Calculated properties

According to HSE06 + spin-orbit coupling, In0.125Ga0.875P/In0.5Al0.125Ga0.375P on GaAs(001) has a conduction band step from In0.125Ga0.875P to In0.5Al0.125Ga0.375P of 0.116 eV, a valence band step from In0.5Al0.125Ga0.375P to In0.125Ga0.875P of 0.173 eV, a computed energy gap of In0.125Ga0.875P of 1.77 eV and a computed energy gap of In0.5Al0.125Ga0.375P of 2.05 eV.
According to HSE06 + spin-orbit coupling, the InP/HgxMg1−xSe (x = 0.1875) heterojunction on a (110) InP substrate (remark: this method failed a lab check: barrier for electrons) has a conduction band step from InP to Hg0.1875Mg0.8125Se of 0.268 eV.
According to a dielectric-dependent hybrid + spin-orbit coupling, the Ba0.5Ca0.5Hf0.25Sn0.75O3/PbTiO3 heterojunction on a (001) Ba0.5Pb0.5TiO3 substrate (remark: this method failed a lab check: barrier for electrons) has a conduction band step from Ba0.5Ca0.5Hf0.25Sn0.75O3 to PbTiO3 of -1.13 eV.
At the HSE06 + spin-orbit coupling level, the Si1−xGex (x = 0.90625)/Hg0.3125Zn0.6875S0.875Se0.125 heterojunction on a (110) Ge substrate (remark: this method failed a lab check: barrier for electrons) shows a conduction band step from Si0.09375Ge0.90625 to Hg0.3125Zn0.6875S0.875Se0.125 of -0.478 eV.